DFT results

When LaInHgS3 (space group Cmcm) is calculated with GGA-PBEsol, the computed E_gap is 0.61 eV.
We ran r²SCAN on Cs2RhF6 (space group P-3m1) and found that its computed E_gap is 0.47 eV.